| crystal | system | functional | remark | result |
|---|---|---|---|---|
| Co impurity at the (10$\bar{1}$2) symmetric tilt boundary with [1$\bar{2}$10] tilt axis in hexagonal close-packed Ru | solute concentration at the boundary of 1 atom/0.69 nm² | RPBE | only its sign in r2SCAN was checked against measurements | free-surface minus interface segregation energy per solute atom (Rice-Wang, negative = embrittling), with the most stable site on either fracture surface 0.18 eV |
| aqueous conversion of [Fe(C6H4O2)(OH)(H2O)3] (distorted octahedral, sextet, ligand bound by 2 phenolic O) to [Fe(C6H5O2)(OH)2(H2O)3] (octahedral, sextet, ligand bound by 1 phenolic O, protonated at phenolic O) | balanced by liquid water; ligand, in any protonation state: catecholate | r2SCAN-D4/SMD//B3LYP-D4 with no outer waters | not checked against measurements | standard Gibbs energy difference (products − reactants) at 25 °C 24.8 kJ/mol |
| the aqueous cleavage of the Sn-O bond of Sn(OH)3-OSn(OH)3 (a cluster model of SnO2) by H2PO4⁻ | 3 further explicit waters, etchant at 1 mol/L, a path on which the metal first binds the new group | B3LYP-D4/C-PCM | this method missed its lab check; the metal has fewer neighbors than in many solids, so may react far more easily than its film; the metal may hold too few waters; ωB97M-V's barriers on metals are below measured ones; forms with a further bridge, which can be much lower, were left out | G(top) − G(bottom) at 25 °C for the two points that set the ωB97M-V barrier 43.0 kJ/mol |
| amorphous mixed oxide of indium, gallium and zinc in the atomic proportions 2:1:2 | mean spectrum of 8 random O atoms, defect-free, melt-quenched sample 3, broadened by 1 eV, energy scale aligned to the experimental peak of ZnO | r2SCAN with a full core hole | not checked against measurements; a learned potential made the glass | X-ray absorption cross section at the single peak of the oxygen K edge 1.03 Mb |